DFT results

Q: What does PBE0-D3(BJ) give for the gas-phase reaction BH2F → BHF + H (remark: not checked against measurements)?
A: The reaction enthalpy at 298 K is 419.6 kJ/mol and the reaction entropy at 298 K and 1 bar is 120 J/(mol K).

Task: estimate the scalar-relativistic r2SCAN result for the lithium–chromium neutral-atom pair in isolation (sign convention: + for a positive Cr end, state: lowest found).
Answer: dipole moment (0.07 Å apart) 1.06 D, dipole moment (0.1 Å apart) 1.02 D, dipole moment (0.125 Å apart) 0.92 D, dipole moment (0.15 Å apart) 0.82 D, dipole moment (0.2 Å apart) 0.68 D and dipole moment (0.25 Å apart) 0.62 D

Task: estimate the r²SCAN result for Pd at the Σ5 (310)[001] symmetric tilt grain boundary in fcc Cu (substituting for Cu 3.3 Å from the boundary plane, one solute atom per 0.81 nm²) (remark: this method missed its lab check).
Answer: segregation energy from a substitutional site in bulk Cu (negative if bound) 0.00 eV

Task: estimate the r²SCAN result for a substitutional N impurity at the O site paired with a missing O atom (N_O–v_O) in cubic In₂O₃ (charge +1, C1 symmetry, local vibrational mode: the only one) (remark: its lab check passed, but had no case like this).
Answer: isotope shift of the harmonic wavenumber (¹⁵N in place of ¹⁴N at the defect's N) -17.9 cm-1